Computed values

transition-state theory on r2SCAN+rVV10 run on bare W(110), trichloro(cyclopentadienyl)hafnium adsorbed on a full inhibitor layer of bis(dimethylamino)dimethylsilane (bound by SiMe2(NMe2)2 → SiC4H12N* + C2H6N*; 1.3 per nm²), 1.48 nm² cell, gas at 10 Pa (remark: not checked against measurements; with estimated vibrations) finished: log10 of the equilibrium site occupancy (fraction of sites) by the intact molecule at 250 °C, neglecting reactions = -9.3
transition-state theory on rev-vdW-DF2//r2SCAN+rVV10 run on pristine (100) surface of TiN, MoOF4 adsorbed on a full inhibitor layer of acetylacetone (enol) (bound by Hacac → C5H7O2* + ½ H2; 3.4 per nm²), 1.78 nm² cell, gas at 10 Pa (remark: not checked against measurements; each molecule is taken to wait as the bound ion; its electronic state is in doubt; the adsorbed precursor is ionized, so this holds only at about one per cell; with estimated vibrations) finished: log10 of the equilibrium site occupancy (fraction of sites) by the intact molecule at 400 °C, neglecting reactions = -2.1
transition-state theory on ωB97M-V//r2SCAN+rVV10 run on amorphous SiO2 surface with an OH density of 4.1 nm⁻², bis(cyclopentadienyl)ruthenium adsorbed on a full inhibitor layer of trimethoxy(propyl)silane (bound by Si(nPr)(OMe)3 + H* → SiC5H13O2* + CH4O; 2.8 per nm²), 1.45 nm² cell, gas at 10 Pa (remark: not checked against measurements; one patch of a glass that a learned potential made; the slab has a lower form; with estimated vibrations) finished: log10 of the equilibrium site occupancy (fraction of sites) by the intact molecule at 250 °C, neglecting reactions = -7.7
transition-state theory on rev-vdW-DF2//r2SCAN+rVV10 run on amorphous Al2O3 with 7.2 OH per nm², MoO2Cl2 adsorbed on a full inhibitor layer of hexafluoroacetylacetone (enol) (bound by Hhfac + OH* → C5HO2F6* + H2O; 2.7 per nm²), 1.11 nm² cell, gas at 10 Pa (remark: not checked against measurements; one patch of a glass that a learned potential made; the slab has a lower form; with estimated vibrations) finished: log10 of the equilibrium site occupancy (fraction of sites) by the intact molecule at 400 °C, neglecting reactions = -10.6
transition-state theory on HSE06-D3(BJ)//r2SCAN+rVV10 run on amorphous Si3N4 with 4.3×10¹⁴ cm⁻² NH2 and 4.3×10¹⁴ cm⁻² NH, (dimethylamino)dimethyl(octyl)silane adsorbed, 2.33 nm² cell, gas at 10 Pa (remark: not checked against measurements; one patch of a glass that a learned potential made; the slab has a lower form) finished: log10 of the equilibrium site occupancy (fraction of sites) by the intact molecule at 250 °C, neglecting reactions = -5.1
transition-state theory on rev-vdW-DF2//r2SCAN+rVV10 run on Ru(0001) (clean surface), (cyclopentadienyl)tris(dimethylamido)hafnium adsorbed on a full inhibitor layer of butylamine (bound by BuNH2 → C4H10N* + ½ H2; 2.5 per nm²), 1.57 nm² cell, gas at 10 Pa (remark: not checked against measurements; with estimated vibrations) finished: log10 of the equilibrium site occupancy (fraction of sites) by the intact molecule at 250 °C, neglecting reactions = -9.1